Calculated properties

Calculations on an In atom (neighbours O at 2.09, 2.13, 2.15, 2.19 and 2.22 Å; H at 1.83 Å; nearest metal Zn at 2.85 Å; 1.83 Å from the defect) at interstitial H (charge -1; as H on metal; nearest metals In at 1.8 Å, In at 1.9 Å, Zn at 2.7 Å, Zn at 3.0 Å and In at 3.2 Å) in amorphous indium gallium zinc oxide with an atomic ratio of In:Ga:Zn = 2:1:1 with DFT-r2SCAN (remark: not checked against measurements; a learned potential made the glass; usually not the lowest form at this charge; without the cell's charged background, about 0.2 eV higher per unit of positive charge; with the core hole its sign may differ) yield an In 1s binding energy shift without final-state effects, relative to the In average in the defect-free film of -0.44 eV and an In 1s binding energy shift without final-state effects, relative to the same atom in the absence of the defect of 0.19 eV.
With r²SCAN on HSE06 geometries, we obtain for N in an interstitial position in bixbyite In2O3 (charge +2, spin 1/2, about C1 symmetry, nucleus: In with 5 O at 2.09 to 2.23 Å and 1 N at 2.29 Å, 2.29 Å from the atom with the most spin) (remark: the isotropic part lacks core polarization) an A_iso(¹¹⁵In) of 33.3 MHz and an axial component of the ¹¹⁵In hyperfine tensor, (A∥ − a_iso)/2 of 2.31 MHz.
Calculations on gaseous FeCl3 (name: iron trichloride) with G0W0@ωB97X-D3(BJ)//ωB97X-D3(BJ) (remark: not checked against measurements) yield a binding energy of occupied level 7 counted down from the HOMO, degenerate levels counted once of 13.0 eV, a binding energy of occupied level 8 counted down from the HOMO, degenerate levels counted once of 13.4 eV, a binding energy of occupied level 9 counted down from the HOMO, degenerate levels counted once of 13.5 eV, a binding energy of occupied level 10 counted down from the HOMO, degenerate levels counted once of 14.4 eV, a binding energy of occupied level 11 counted down from the HOMO, degenerate levels counted once of 14.5 eV and a binding energy of occupied level 12 counted down from the HOMO, degenerate levels counted once of 16.9 eV.
Calculations on Co substituting for Sc at the coincidence interface of Al3Sc(111) with N-terminated WC-type TaN(0001) (one solute per 0.87 nm² of interface, lattice-matched at 1:4 surface cells with a 0° twist, mismatch strain of -1.6% and -1.6% taken up by TaN) with DFT-r2SCAN (remark: not checked against measurements; an idealized interface, with no sites tried inside the TaN; the solute relaxes over 1 Å off that site) yield an impurity segregation energy at the most favourable site with respect to a substitutional lattice site in bulk Al3Sc (negative = exothermic) of -1.02 eV.
Calculations on N on O's site near the interface of amorphous Al2O3 on amorphous InGaZnO4 (6.6 Å into the amorphous InGaZnO4 from interface 2, at a site bonded to 2 Ga + 1 In + 1 Zn) with HISS (remark: one site in one model; a metastable level in HSE06; includes a wider rearrangement of the stack; the same calculation in HSE06 missed its lab check) yield a 0/-1 trap level above the valence band edge of amorphous InGaZnO4 of 1.31 eV.
Calculations on the gas-phase dissociative ionization e⁻ + Zr(OMe)3(OSiMe3) → Zr(OMe)3 + OSiMe3⁺ (rearranged) + 2 e⁻ with ωB97M-V//ωB97X-D3(BJ) (remark: not checked against measurements) yield a thermochemical threshold Eth(0 K) of 11.63 eV.
With PBEsol on HSE06 geometries, we obtain for S on Ge's site next to a vacancy of Ge in diamond-cubic Ge in Fd-3m (at the measured lattice, charge +1, spin 1/2, about Cs symmetry, nucleus: Ge with 4 Ge at 2.44 to 2.48 Å, 5.85 Å from the atom with the most spin, mean of 2 alike) (remark: probably depends on the cell's size; sensitive to the k-mesh) a local spin population from Voronoi analysis of 0.032 electrons.
Calculations on the reaction Ru(C6H6)(chd)* → Ru(cyclo[CCHCHCHCHCH])(chd)* + H* on Ru(10-15) precovered with 11.8 H per nm² (1.69 nm² cell, chd: 1,3-cyclohexadiene) with r²SCAN+rVV10//rev-vdW-DF2 (remark: the same calculation in rev-vdW-DF2 missed its lab check on clean surfaces' barriers) yield a TS energy vs. gas-phase reactant of -2.33 eV and an ETS(covered) − ETS(clean), both relative to the gas phase of 2.11 eV.
Calculations on a pair made of a Zr-on-Si substitution and K in an interstitial position in α-quartz SiO2 in P3_221 (charge 0, spin 1/2, about C1 symmetry, nucleus: O with 1 Si at 1.58 Å, 1 Zr at 2.03 Å and 1 K at 2.65 Å, 2.03 Å from the atom with the most spin) with r²SCAN on HSE06 geometries (remark: this charge is never the stable one; in a test radical the isotropic part was over 25% off the all-electron value) yield a Fermi contact hyperfine coupling a_iso of ¹⁷O of -9.06 MHz and an electron–nuclear dipolar coupling constant T for ¹⁷O (A∥ = A_iso + 2T) of -3.63 MHz.
Calculations on antipolar o-HfO2 (Pbca) with 6.25% Sc cation substitution compensated by 1.56% vacancies on the O sublattice (film constrained in plane to the (111) net of the polar phase, biaxially strained by -3%, own lowest-energy orientation, alloy modeled by one Hf30Sc2O63 SQS) with r²SCAN+rVV10 yield a cell volume per cation of 31.91 Å3 and a σin-plane, mean (+ tensile, − compressive) of -12.3 GPa.
With DFT-HSE06, we obtain for a Mg-on-Al substitution in α-Al2O3 (charge +1, spin 1, about C1 symmetry, nucleus: O with 4 Al at 1.88 to 2.04 Å, 7.21 Å from the atom with the most spin) a ¹⁷O A-tensor eigenvalue of smallest magnitude of 3.80 MHz, an intermediate-magnitude principal value of the ¹⁷O hyperfine tensor of 3.82 MHz, a largest-magnitude principal value of the ¹⁷O hyperfine tensor of -42.7 MHz and a core contribution to the ¹⁷O Fermi contact term of 13.0 MHz.
Calculations on the (001) surface of TiSi2 in Cmcm (C49 structure, axes a < c < b, 17.8 Å slab, relaxed in the 1×1 cell, cut between atomic planes 1.78 Å apart, with Ti and Si outermost on both sides, for the Si atom 1.80 Å below the outermost atom) with DFT-r2SCAN yield a z − z_bulk (z along the outward surface normal) of 0.08 angstrom, an in-plane displacement from the bulk position of 0.01 angstrom, a net Bader charge of -0.50 e and a nearest-neighbour Si-Si distance of 2.443 angstrom.
With r²SCAN on HSE06 geometries, we obtain for a pair made of a La-on-Hf substitution and a Ta-on-Hf substitution in HfO2 in Pca2_1 (charge -3, spin 1/2, about C1 symmetry, nucleus: La with 8 O at 2.23 to 2.57 Å, part of the defect, 3.59 Å from the atom with the most spin) (remark: hardly checked against measurements for such a metal; the electron may be partly the host's own; the isotropic part lacks core polarization) an isotropic part of the ¹³⁹La hyperfine tensor of -0.04 MHz and a lanthanum-139 axial hyperfine parameter b (with A∥ = a + 2b) of 0.55 MHz.
With PBEsol on HSE06 geometries, we obtain for Rh in an interstitial position in alpha-GaN (charge 0, spin 1/2, about C1 symmetry, nucleus: Ga with 3 N at 1.87 to 2.23 Å and 1 Rh at 2.21 Å, 2.21 Å from the atom with the most spin) (remark: the isotropic part lacks core polarization) a ⁶⁹Ga isotropic hyperfine coupling of 61.4 MHz and a Ga-69 dipolar hyperfine constant A_dip (A∥ = A_iso + 2A_dip) of 3.81 MHz.
With rev-vdW-DF2, we obtain for a single Ti adatom on monolayer MoS2 under 1.5% of biaxial tension (remark: the same calculation in r2SCAN+rVV10 missed its lab check on metal adatoms; the adatom is metastable, as it's lower once it enters or rearranges the surface; functionals disagree on its spin) an atomic adsorption energy with respect to the isolated atom (negative means binding) of -2.996 eV.
With HSE06-D3//r²SCAN+rVV10, we obtain for acetic acid adsorbed on InP(100)-(2×2), ending in P dimers with one H each (coverage 0.72 per nm², intact) (remark: not checked against measurements) a ΔE_ads (negative means binding) of -0.78 eV.
Calculations on the reaction CH3CH(CH3)OH* → CH3CH(CH3)O* + H* on Ir(111) precovered with 1.9 hfac per nm² (1.61 nm² cell, hfac: hexafluoroacetylacetonate) with rev-vdW-DF2 (remark: this method missed its lab check on clean surfaces' barriers) yield an activation energy from the adsorbed reactant of 0.87 eV.
With LDA on r²SCAN+rVV10 geometries, we obtain for a shorted capacitor of polar (Pca21) HfO2 (001) between W(110) electrodes (8 cation planes thick, bcc W strained to fit the film, abrupt single-domain model, polarization counted from cubic fluorite, with 1/2 O added and 1/2 H added for each outermost cation at its top interface, polarized toward the top interface) (remark: the same calculation in HSE06 missed its lab check) a φBn at the interface where P points from the electrode into the film of 1.46 eV, an electron barrier height for polarization directed toward the interface of 1.73 eV, an EF − EV at the interface that the polarisation points away from of 2.84 eV and a Φp (P pointing toward the interface) of 2.57 eV.
Calculations on S_i migration in Mo2C in Pbcn (at the energy minimum S displaces one C atom and sits on its lattice site) with PBEsol on rescaled r²SCAN geometries (remark: not checked against measurements; the lowest interstitial has a host atom off its site, which may take a high barrier to reach; in the undisturbed crystal it would dissolve less, bind to vacancies more strongly and perhaps move faster; reaching this path from the most stable site may cost more) yield a 3D migration energy barrier Em without zero-point correction of 2.70 eV and a 3D diffusion barrier with r2SCAN zero-point correction of 2.70 eV.
With rev-vdW-DF2, we obtain for a parallel bilayer of GeI2 midway between AbC AbC and AbC BcA stacking (sites lettered from the bottom, anions in capitals) (remark: not checked against measurements; sensitive to the choice of valence shells) a ΔE relative to AbC AbC stacking of 18.94 meV per unit cell and a distance from the top atomic plane of the lower layer to the bottom atomic plane of the upper layer of 3.513 angstrom.
With RPBE on rescaled r²SCAN geometries, we obtain for F trapped at a vacancy of N in Ti2CN in I4_1/amd (F neighboring 6 Ti, incl. N vacancy formation, μ_F from F2(g), μ_N from pure N) (remark: not checked against measurements) a solution energy without ZPE correction of -1.26 eV and a ΔE_sol (with r2SCAN ZPE correction) of -1.24 eV.
With rev-vdW-DF2, we obtain for the band of the Si-N stretch of NH2 bonded to Si (one mode per cell) at the reacting site after the step N-H* + N-HfCl3* → (N)2HfCl2* + HCl (earlier: HfCl4 binds at N-H and loses Cl as HCl) on β-Si3N4(0001) surface terminated with 6.0 NH2 and 6.0 NH per nm² (slab model with a cell area of 1.5 nm²) (remark: such values missed their lab check in r2SCAN+rVV10; the product may have lower forms) a band position (harmonic approximation) of 879 cm-1.
Calculations on a pair made of an Al-on-Si substitution and a F-on-O substitution in hafnon (HfSiO4) (charge +1, spin 1/2, about C1 symmetry, nucleus: F with 1 Al at 1.73 Å and 2 Hf at 2.19 to 2.48 Å, part of the defect, 2.78 Å from the atom with the most spin) with DFT-HSE06 yield a local spin population from Voronoi analysis of 0.002 electrons and a p contribution to the site's PAW-sphere spin magnetisation of 0.003 electrons.
With DFT-HSE06, we obtain for C on Si's site near the interface of nitrided SiO2 on the polar faces of 4H-SiC (1.1 Å into the 4H-SiC from interface 2, the C face, (000-1), of 4H-SiC against nitrided SiO2, at a site bonded to 2 C + 2 N) (remark: one site in one model; one charge is only metastable; its depth differs with its charge; this method missed its lab check; includes rebonding) a ΔQ = (Σ mi ΔR_i²)^½ between charge states -2 and -4 of 5.1 amu^½ Å.
With PBE0-D3(BJ)//ωB97X-D3(BJ), we obtain for the pre-reaction complex for the gas-phase abstraction reaction Nb(CH3O)5 + CH3 → Nb(CH3O)4(HCHO) + CH4 (in the doublet electronic state) (remark: not checked against measurements) a H_rel (298 K, separated reactants as zero) of -7.6 kJ/mol.
Calculations on HCHO* → CH2* + O* on Rh(111) with 2.5 nm⁻² of preadsorbed N,N'-dimethylacetamidinate (1.57 nm² cell, Me-amd: N,N'-dimethylacetamidinate) with harmonic transition-state theory on optB88-vdW//rev-vdW-DF2 (remark: the same calculation in rev-vdW-DF2 missed its lab check on clean surfaces' barriers) yield a 200 °C forward rate constant, log10(k/s⁻¹) of 1.5, a 300 °C forward rate constant, log10(k/s⁻¹) of 3.6, a 400 °C forward rate constant, log10(k/s⁻¹) of 5.0 and a log10 kb (s⁻¹ per site, unit coverages) at 300 °C of 1.7.
Calculations on a Be-on-C substitution in 4H-SiC in P6_3mc (4H polytype, charge +3, spin 1/2, on the quasi-cubic site of C, about C1 symmetry, nucleus: C with 4 Si at 1.84 to 1.90 Å, 3.64 Å from the atom with the most spin) with r²SCAN on HSE06 geometries (remark: in a test radical the isotropic part was over 25% off the all-electron value) yield an isotropic HFCC for ¹³C of 17.5 MHz and a b(¹³C) (where A∥ = a + 2b) of 2.68 MHz.
With DFT-HSE06, we obtain for Ca on Sn's site in rutile SnO2 in P42/mnm (charge -1, spin 1/2, about Cs symmetry, nucleus: Ca with 6 O at 2.19 to 2.37 Å, part of the defect, 2.37 Å from the atom with the most spin) (remark: the isotropic part lacks core polarization) an isotropic ⁴³Ca hyperfine coupling a of 2.43 MHz and an anisotropic ⁴³Ca hyperfine constant b (A∥ = a + 2b) of -0.11 MHz.
Calculations on a Ga atom (bonded to 5 O at 1.86 to 2.12 Å) in amorphous indium gallium zinc oxide with an atomic ratio of In:Ga:Zn = 2:3:1 (melt-quench model no. 8, without defects) with DFT-r2SCAN (remark: such values missed their lab check; a learned potential made the glass) yield a C_Q (e²qQ/h) of ⁷¹Ga of 22.2 MHz and an EFG asymmetry parameter η of 0.78.
With DFT-HSE06, we obtain for a Ni-on-Ga substitution in GaAl3P4 in P-43m (alloy with ordered site occupancies) (remark: a charge may not be stable; this method missed its lab check) a lowest value of q among the stable charge states of -2 e.
Calculations on the reaction CH2CHC* + O* → CHCHC* + OH* on Pt(111) with harmonic transition-state theory on rev-vdW-DF2 (remark: this method missed its lab check on barriers) yield a log10 of the forward rate constant in s⁻¹ at 200 °C, per site at unit coverages of -0.1, a log10 of the forward rate constant in s⁻¹ at 300 °C, per site at unit coverages of 2.2, a log10 of the forward rate constant in s⁻¹ at 400 °C, per site at unit coverages of 3.8 and a log10 kb (s⁻¹ per site, unit coverages) at 300 °C of 5.2.
With PBEsol on HSE06 geometries, we obtain for a W-on-In substitution in InGaZnO4 in P2/m (Ga and Zn ordered in rows, charge +2, spin 1/2, on the In site with 6 O at a mean 2.19 Å, about Ci symmetry, nucleus: W with 6 O at 1.92 to 2.04 Å, part of the defect and with the most spin) (remark: transition-metal guests' couplings missed their lab check; sensitive to the k-mesh; the orbital term is left out, and may be large; the isotropic part lacks core polarization) an axial hyperfine parameter b for ¹⁸³W (with A∥ = a + 2b) of -28.6 MHz.